Calculated properties

CH3C(C)NCHCHN(a) → CH3CC(a) + NCHCHN(a), NiAl(110), Al/Ni termination by rev-vdW-DF2 (remark: this method missed its lab check) => intrinsic activation energy of the surface step, from the adsorbed reactant 1.06 eV
GeH4 adsorbed on α-quartz SiO2(0001) with 9.7 geminal silanols per nm², coverage 0.70 per nm², intact by r2SCAN+rVV10 => shortest adsorbate-surface Ge(ads)···O(surf) contact (non-bonded) 3.49 Å, largest Ge-H bond length change upon adsorption 0.003 Å
cobalt impurity at the CSL Σ9 (114)[1-10] symmetric tilt boundary in fcc copper, solute swapped for a Cu atom 3.6 Å from the plane of the boundary, one per 1.08 nm² of boundary area by r2SCAN (remark: this method missed its lab check) => impurity segregation energy with respect to the substitutional position in bulk Cu (negative = attractive) 0.00 eV
tetragonal (P4mm) BaTiO3(001) sandwiched between RuO2-terminated SrRuO3(001) electrodes under short-circuit conditions, 17 cation planes thick, ending in BaO, cubic perovskite SrRuO3 strained to fit the film, abrupt single-domain model, with Pb in place of all the outermost cations at its top interface, polarized toward the top interface by TASK on r2SCAN+rVV10 geometries (remark: not checked against measurements; sensitive to spin) => normal component of the electric field within the film (negative if directed against the polarisation) -2.5 MV/cm